Simulation summary

| Compound | Space group | Theory | Result | lab value |
|---|---|---|---|---|
| NiMnAs | No. 62 | r2SCAN | crystal density 7.53 g/cm^3; E_hull (compound itself excluded from the hull) 17 meV/atom; cohesion energy 3.98 eV per atom; density of states at the Fermi energy 0.24 per eV per atom | - |
| PbCu2SiS4 | P3221 | r2SCAN+rVV10 | crystal density 5.17 g/cm^3; E_hull (compound itself excluded from the hull) 14 meV/atom; cohesion energy 4.14 eV per atom | PbCu2SiS4 (α, trigonal): density 5.0664 g/cm³ (calculated from X-ray cell) |